Simulation summary

At the PBEsol level, the point defect Cd(V) in CaO5V2 (No. 11) (1 in 8) (remark: doubtful: it relaxed to a cell whose proportions differ from the given one's by over 8%) shows a calculated maximum gap around the Fermi energy of 1.273 eV and a calculated gap between the highest occupied and lowest unoccupied levels of 0.000 eV.
According to HSE06, the (100) facet of AgAl2SiSr (No. 44) (6.3 Å film) (remark: doubtful) has a density of states within about 0.2 eV of the Fermi energy of 0.435 states/eV per atom.
According to PET-OMAD-S (machine-learned potential), In2Al3GaP6 (Cm) has a Hill shear modulus of 34.25 GPa, a Young's modulus (Voigt–Reuss–Hill average) of 87.96 GPa, an ω_max(Γ) of the simulation cell of 452.9 cm-1, an enthalpy of mixing ΔH_mix from the C2/m end members InGa2P3 and InAl2P3 of -3.594 meV per atom, a Poisson's ratio from the Hill-averaged bulk and shear moduli of 0.284 and a Vickers hardness predicted by an empirical model of 5.172 GPa.
At the HSE06 level, ordered Zr0.5Ti0.5NiGe (No. 115) shows a calculated density of 7.090 g/cm^3, a ⟨dNN⟩ of 2.469 Å, a mean separation ⟨d⟩ between titanium and its 4 closest neighbors of 2.443 Å and a mean separation ⟨d⟩ between zirconium and its 4 closest neighbors of 2.520 Å.
According to HSE12, a neutral Al-on-Ti antisite (next to 1 Ag, 5 Al, 6 Cu and 4 Ti) in Ti4AgCu3Al4 (Amm2) (36-atom cell) has a density of states within about 0.4 eV of the Fermi energy of 0.326 states/eV per atom, a spin polarisation near the Fermi level of 5.02 % and a largest local spin magnetic moment μ_spin of 1.328 Bohr magnetons.
At the r2SCAN level, the point defect Cd(i)^× in AsBiCd2O6 (No. 36) (40-atom cell, from the pure elements) shows an E_form of 2.99 eV.
At the vdW-DF2 level, the point defect Sb(Pd) (site 2 of 2) in AlPd2 (No. 62) (1 in 16) shows a density of states within about 0.4 eV of the Fermi energy of 0.271 states/eV per atom.
At the HSE06 level, the point defect Rh(Zn)^× in GaRhZn2 (No. 123) (32-atom cell, from the pure elements) (remark: doubtful: it includes the strain energy of another functional's geometry) shows an E_form of -1.49 eV.